Calculated properties

We ran r2SCAN on interstitial He at the Si core of the Lomer edge dislocation in SiC (F-43m) (Burgers vector 1/2⟨110⟩, line along ⟨110⟩, glide plane (001), core structure: 5/7 ring, one defect per 12.3 Å of line) (remark: this method missed its lab check in Si; the crystal between the cell's cores is strongly sheared) and found that its Eb to the dislocation (Eb > 0 attractive), EF − E_VBM = 0.34 eV is 1.51 eV and its Eb to the dislocation (Eb > 0 attractive), EF − E_VBM = 1.66 eV is 1.51 eV.